{"formula": "tetragonal Tb2Ni2Sn", "sg": "No. 127", "xc": "r²SCAN+rVV10", "elastic shear modulus [GPa]": 39, "modulus of elasticity [GPa]": 104}
{"formula": "inverse spinel magnesium indium oxide", "sg": "No. 74", "xc": "derived from HSE06, and from the study of doping limits (r²SCAN, against HSE06's band edges)", "Fermi energy range ΔEF between the two doping limits [eV]": 1.63}
{"formula": "Cu2TiTe3", "sg": "C2/m", "xc": "DFT (r2SCAN)", "calculated density [g cm⁻³]": 6.51, "decomposition energy ΔEd (compound minus competing phases) [meV per atom]": -20, "E_coh [eV per atom]": 3.70}
{"formula": "La5O2NS4", "sg": "C2/m", "xc": "hybrid DFT (HSE06)", "enthalpy of formation [eV per atom]": -2.69}